{"compound": "amorphous InGaZnO4 (cooled at 270 K/ps)", "system": "O atom (bonded to 1 In and 3 Zn; 3.06 Å from the defect) at interstitial H (charge -1; as a hydroxyl; nearest metals Zn at 2.1 Å, Ga at 2.3 Å, Ga at 2.5 Å, In at 2.9 Å and In at 3.2 Å)", "method": "LAK on r2SCAN geometries", "remark": "such values missed their lab check; a learned potential made the glass; metals trap two of the electrons, and in HSE06 such forms are almost never as stable as charge +1; includes a lasting rearrangement of the glass", "¹⁷O quadrupole coupling constant (C_Q) [MHz]": 1.94}